## CeZr<sub>7</sub>O<sub>16</sub> in P1
r2SCAN results
formation energy relative to the convex hull: 31 meV/atom
cohesive energy of the solid: 7.43 eV/atom
volumetric mass density: 5.89 g/cm3